Within r2SCAN+rVV10 and r2SCAN, orthorhombic MgSr2P2 (space group Ibam, No. 72) is found to have a frequency of the most intense IR-active phonon of 285 cm⁻¹, an intensity of the strongest IR band of 587 km/mol, a total infrared intensity of 2575 km/mol and a highest polar LO phonon frequency of 369 cm⁻¹.
wurtzite LaN was studied in r2SCAN meta-GGA, where its frequency of the most intense IR-active phonon equals 347 cm⁻¹, its intensity of the strongest IR band equals 1958 km/mol, its total infrared intensity equals 2915 km/mol and its highest polar LO phonon frequency equals 539 cm⁻¹.